Boltzmann equation in the hybrid HSE06 run on CaVO2 in C2/m, temperature: 300 (remark: without scattering by spins) finished: Tr(κph)/3 at 300 K at the HSE06 level = 18.9 W/mK, min. principal κL (300 K, BTE, HSE06) = 15.74 W/mK, ratio of largest to smallest principal lattice thermal conductivity at 300 K from the phonon Boltzmann equation at the HSE06 level = 1.42
Boltzmann equation in PET-MAD, on a structure that the potential relaxed and DFT didn't run on NaCl-type barium polonide, temperature: 300 finished: coherence (tunnelling) conductivity normalised to total κL at 300 K (BTE, MLIP force constants) = 0.97 %, 4-phonon scattering normalised by total scattering for heat-transporting modes at 300 K (phonon Boltzmann equation, MLFF) = 16.2 %, phonon mean free path at 50% cumulative lattice thermal conductivity at 300 K (BTE, machine-learning potential) = 27.7 nm, κ_lat (a axis, 300 K, MLIP-BTE) = 5.48 W/mK, κ_lat along the b axis at 300 K from the phonon Boltzmann equation with a machine-learned potential = 5.48 W/mK, c-axis phonon thermal conductivity κph at T = 300 K (Boltzmann transport equation, MLFF) = 5.48 W/mK
r²SCAN run on Y-Sc-Ni compound YSc3Ni4 in #166 finished: square root of the Fermi-surface average of v_F² = 4.52 10⁵ m/s, plasma frequency ωp along a = 4.76 eV, plasma energy along the b direction = 4.76 eV, intraband plasma frequency for c-axis polarisation = 4.42 eV
r²SCAN run on Mn-Cu-Al compound Mn2CuAl3 in #65 finished: bulk modulus K = 109 GPa
r2SCAN+rVV10 run on CaAl2SnAs4 (calcium aluminum tin arsenide) in #121, (105) surface finished: surface energy γ = 0.75 J/m^2
r2SCAN+rVV10 run on Ba3In2O6 (barium indium oxide) in #139, (101) surface finished: surface energy γ = 0.93 J/m^2
r2SCAN+rVV10 run on NdScTe3 (neodymium scandium telluride) in #63 finished: density = 6.25 g/cm3, formation energy ΔEcp relative to the most competing phases = -6 meV/atom
r²SCAN run on Zr-Ni-Cu compound Zr2Ni2Cu in #71 finished: density = 7.82 g/cm3, formation energy ΔEcp relative to the most competing phases = 40 meV/atom, energy of cohesion = 5.27 eV per atom, density of states at the Fermi level = 0.75 per eV per atom
HSE06 run on Ca2YbO3 (calcium ytterbium oxide) in #164, temperature: 300 finished: c-axis κl at T = 300 K obtained by solving the BTE at the HSE06 level = 5.09 W/mK
PBEsol run on half-Heusler NbCoSb in #216 finished: net magnetization = 0.00 μ_B/atom
Boltzmann transport at a constant relaxation time (r2SCAN's bands fitted to HSE06's, with spin-orbit coupling) run on ZrOTe in #129, temperature: 900, bands: hse06, doping: 21 finished: CRTA Seebeck coefficient α at an n-type doping level of 10²¹ cm⁻³ and 900 K = -210 uV/K, conductivity mass for n-type doping of 10²¹ cm⁻³ at 900 K = 1.60 mₑ, electron complexity factor at 900 K and n = 10²¹ cm⁻³ = 3.2, power factor S²σ at optimal electron doping at 900 K for a relaxation time of 10 fs = 77.2 μW/(cm K²), (S²σ)_max for electron doping along the highest-PF axis (CRTA, τ = 10 fs, T = 900 K) = 104.3 μW/(cm K²), thermoelectric power factor (PF) anisotropy ratio, best/worst axis, with electron doping optimized for the best axis (T = 900 K) = 4.4
r²SCAN run on TlAs in C2/m finished: atomic volume = 28.6 Å³/atom
r²SCAN run on Heusler CuAuZn2 in #225 finished: ΔEf = -0.16 eV per atom
Boltzmann equation in the hybrid HSE06 run on aluminate sodalite Cd4Al6O12Te, temperature: 300 finished: average phonon linewidth-to-frequency ratio at 300 K from the Boltzmann transport equation with HSE06 = 1.21 %
r2SCAN+rVV10 run on InSb3Te6 in #11 finished: a-axis lattice thermal conductivity at 300 K (r2SCAN, phonon BTE) = 0.32 W/mK, lattice thermal conductivity along the b axis at 300 K (BTE, r2SCAN) = 1.00 W/mK, lattice contribution to the c-axis thermal conductivity at 300 K from Boltzmann transport theory at the r2SCAN level = 0.44 W/mK, κ-weighted median phonon MFP (r2SCAN, BTE, 300 K) = 9.7 nm, direction-averaged phonon thermal conductivity of the isotopically pure crystal at 300 K from the Boltzmann transport equation with r2SCAN = 0.56 W/mK, relative weight of four-phonon processes in the scattering of heat-conducting phonons at 300 K (r2SCAN Boltzmann transport) = 12.7 %
r2SCAN with independent particles and HSE06's gap, at 589 nm run on calcite-type aluminium orthoborate in #167 finished: optical birefringence at λ = 589 nm (provided ħω is below the direct bandgap) = 0.067, index of refraction at λ = 589 nm (if hν is below the direct bandgap) = 1.72